cesium scandium chloride (Cs$_{2}$ScCl$_{5}$) (space group P4/mmm, No. 123), sulfur substituting for chlorine (S$_{Cl}$) (6-fold site), substituted fraction x = 1/20 by r2SCAN → net μ$_{spin}$ per cell 1 μ_B, highest spin moment of any atom 0.469 μ_B
Rb2CaCdF6 (space group Fm-3m), In substituting for Cd, 1 in 4 by rMS-RPBEl → net μ$_{spin}$ per cell 1 μ_B, highest spin moment of any atom 0.482 μ_B
zinc-blende ZnSe (space group F-43m), Ni substituting for Zn, 12.5% Ni by PBEsol+SOC (remark: doubtful: the moment doesn't fit the electron count, so bands are partly filled on this k-mesh) → net μ$_{spin}$ per cell 1.857 μ_B, highest spin moment of any atom 1.096 μ_B, largest magnitude of the atomic orbital moment μ$_{L}$ 0.139 μ_B
magnesium phosphide (MgP$_{2}$) (space group Pna2$_{1}$, No. 33), neutral phosphorus monovacancy (V$_{P}$) (site 2 of 2), 48 atoms per supercell by r2SCAN+D4 → net μ$_{spin}$ per cell 1 μ_B, highest spin moment of any atom 0.216 μ_B
rubidium sodium phosphide (Rb$_{2}$NaP) (space group P6$_{3}$/mmc, No. 194), neutral phosphorus monovacancy (V$_{P}$), 32 atoms per supercell by PBEsol (remark: doubtful: the moment doesn't fit the electron count, so bands are partly filled on this k-mesh) → net μ$_{spin}$ per cell 0.889 μ_B, highest spin moment of any atom 0.020 μ_B
Bi$_{2}$OS$_{2}$ (space group Cmme, No. 67), silicon substituting for sulfur (Si$_{S}$) (4-fold site), substituted fraction x = 1/12 by DD-r2SCANH (remark: doubtful: the moment doesn't fit the electron count, so bands are partly filled on this k-mesh) → net μ$_{spin}$ per cell 1 μ_B, highest spin moment of any atom 0.225 μ_B
In$_{2}$Al$_{4}$P$_{3}$Sb$_{3}$ (space group P3m1, No. 156), zinc substituting for indium (Zn$_{In}$) (next to 3 P and 1 Sb), substituted fraction x = 1/8 by HSE06 (remark: doubtful) → net μ$_{spin}$ per cell 0.000 μ_B, highest spin moment of any atom 0.000 μ_B
FeSi-type RuSi (space group P2$_{1}$3, No. 198), chromium substituting for ruthenium (Cr$_{Ru}$), substituted fraction x = 1/16 by PBEsol+SOC → net μ$_{spin}$ per cell 1.997 μ_B, highest spin moment of any atom 1.781 μ_B, largest magnitude of the atomic orbital moment μ$_{L}$ 0.035 μ_B
manganese titanium fluoride (MnTiF$_{6}$) (space group Fm$\bar{3}$m, No. 225), neutral titanium monovacancy (V$_{Ti}$), 32 atoms per supercell by PBEsol → net μ$_{spin}$ per cell 16 μ_B, highest spin moment of any atom 4.085 μ_B
lithium lanthanum molybdenum oxide (LiLa$_{2}$MoO$_{6}$) (space group P2$_{1}$/c, No. 14), neutral lithium monovacancy (V$_{Li}$), 40 atoms per supercell by r2SCAN+D3(BJ) → net μ$_{spin}$ per cell 3 μ_B, highest spin moment of any atom 0.528 μ_B
lead iron hafnium oxide (PbFe$_{2}$HfO$_{6}$) (space group Amm2, No. 38), neutral oxygen self-interstitial (O$_{i}$), 30 atoms per supercell by PBEsol (remark: not the ground state) → net μ$_{spin}$ per cell 30 μ_B, highest spin moment of any atom 3.666 μ_B
half-Heusler TiPtGe, lutetium substituting for platinum (Lu$_{Pt}$), 6.25% Lu-doped by PBEsol (remark: doubtful: the cell's symmetry or starting geometry may have kept it from a lower structure) → net μ$_{spin}$ per cell 3 μ_B, highest spin moment of any atom 0.599 μ_B
gadolinium aluminum oxide (GdAlO$_{3}$) (space group Imma, No. 74), nitrogen substituting for oxygen (N$_{O}$) (5-fold site), substituted fraction x = 1/24 by r2SCAN → net μ$_{spin}$ per cell 57 μ_B, highest spin moment of any atom 6.809 μ_B
scheelite-type YVO$_{4}$ (space group I4$_{1}$/a, No. 88), palladium substituting for vanadium (Pd$_{V}$), substituted fraction x = 1/8 by PBEsol → net μ$_{spin}$ per cell 1 μ_B, highest spin moment of any atom 0.282 μ_B
Fe3Nb3SO11 (space group P1), middle pair by r2SCAN (remark: not the ground state; doubtful: the run may have ended in a false, metastable or unconverged electronic or spin state) → net μ$_{spin}$ per cell 28 μ_B
VNbW2O10 (space group P4mm), neutral W interstitial, 28-atom cell by r2SCAN → net μ$_{spin}$ per cell 2 μ_B, highest spin moment of any atom 0.714 μ_B